DFT results

Compound; System; Theory; Remark; Minimum Hf–O bond length [Å]; Largest bonded Hf–O distance [Å]; Surface–adsorbate Hf–O bond length [Å]
non-crystalline HfO2 carrying 6.7 OH per nm² of surface; "surface Hf atom (bonded to 6 O, and to O of the adsorbate; 3.2 Å below the adsorbate-free surface's top heavy atom) beside intact adsorbed SiMe3(OMe), 0.84 nm⁻² coverage"; r²SCAN+rVV10; one small patch, and a learned potential made the glass; 2.01; 2.27; 2.39